Computed values

rev-vdW-DF2 run on Cd2HgZnTe4 (No. 6) finished: energy of mixing from Cd3ZnTe4 and Hg3ZnTe4 in the Amm2 structure = 1.384 meV/atom
LDA run on MgPbSn2Te4 (No. 10), under biaxial strain of +4.5% in the (001) plane, other dimensions fixed (remark: doubtful: the gap is so narrow that the bands may be crossed or inverted) finished: theoretical band gap = 0.13 eV
MACE-MPA-0 (machine-learned potential) run on TiAuAl2 (No. 123) finished: bulk modulus = 133 GPa
PBEsol run on ordered Mg0.75Zn0.25Te (No. 215), +1.5% isotropic strain within the (111) plane finished: static dielectric constant = 9.0
r2SCAN run on InAu2Sb (No. 166) finished: lattice constant a = 4.183 Å, lattice constant c = 18.11 Å, density = 11.45 g/cm³, mean distance to the nearest neighbour = 2.846 Å
PBEsol run on RhAl3 (C2/c) finished: volume = 14.6 Å³ per atom
r2SCAN run on InCuAsO4 (No. 82) finished: lowest optical phonon at the zone centre (negative if imaginary) = 38.11 cm⁻¹
HSE06 run on Ti2ZrVGe2 (No. 115), under biaxial strain of -1.5% in the (001) plane, other dimensions fixed finished: lowest optical phonon at the zone centre (negative if imaginary) = 119.3 cm⁻¹
EV93 run on Li2InAlS4 (No. 82) finished: mean electron effective mass = 0.51 electron masses
MACE-MPA-0 (machine-learned potential) run on MgZnSn2O6 (R3) finished: bulk modulus = 147 GPa
PBEsol run on PtTe5 (No. 10), +2.25% shear deformation between [010] and [100] (remark: without LO-TO splitting) finished: highest zone-center phonon frequency = 165 cm⁻¹
PBEsol run on HfZrGeP (No. 160) finished: formation energy = -1.00 eV per atom
PET-OMat-S (machine-learned potential) run on AgSc2In (No. 123) finished: formation energy = -0.37 eV per atom
PET-OMat-S (machine-learned potential) run on RbBaAs (No. 194) finished: volume = 36.0 Å³ per atom
PBEsol run on NaCuC2 (No. 123), +0.5% [100] uniaxial strain (remark: doubtful) finished: static dielectric constant = 7.0
LAK run on CaIrPd (No. 74) finished: density of states within about 0.2 eV of the Fermi level = 0.504 states/eV per atom